DFT results

compound & space group & case & method & surface energy γ [J m-2] \\
\hline
KLuS$_{2}$(10$\bar{1}$1) surface & R$\bar{3}$m & outermost layer half a layer of K, subsurface S & r2SCAN meta-GGA & 0.64 \\